First-principles data

With DFT (r2SCAN), we obtain for PtCu6Ga (space group #187) an E_f of -0.1 eV/atom. With PET-MAD-S 1.6 (machine-learned potential), we obtain for LaRu2Ga (space group #63) (remark: doubtful: it relaxed to a cell whose proportions differ from the given one's by over 8%) an E_f of -0.3 eV/atom. Calculations on Cs2AgRhF6 (space group Fm-3m) with DFT (r2SCAN) yield an E_f of -2.3 eV/atom. With BLYP, we obtain for In3HfRh8 (space group #156) an E_f of -0.2 eV/atom. With PET-MAD-S 1.6 (machine-learned potential), we obtain for Pt4Cu3 (space group #146) an E_f of -0.1 eV/atom. With hybrid DFT (HSE06), we obtain for SnFeH (space group #51) (remark: doubtful: it includes the strain energy of another functional's geometry) an E_f of 0.5 eV/atom. Calculations on Cr2Br7Cl (space group Cm) with r2SCAN+rVV10 yield an E_f of -1.0 eV/atom. Calculations on PdNi4In (space group P-6m2) with DFT-PBEsol yield an E_f of 0.1 eV/atom. With r2SCAN+D3(BJ), we obtain for LiGaSe2 (space group P4/nmm) (Pccm order with 0% unlike pairs) an E_f of -0.6 eV/atom. Calculations on Sn2GeTe3 (space group #71) with PET-MAD-S 1.6 (machine-learned potential) yield an E_f of -0.2 eV/atom. With AM05, we obtain for BaHfAs2O8 (space group #164) (remark: doubtful: it includes the strain energy of another functional's geometry) an E_f of -2.1 eV/atom. Calculations on Ni4PtAl3 (space group #123) with PET-OMat-S (machine-learned potential) yield an E_f of -0.6 eV/atom.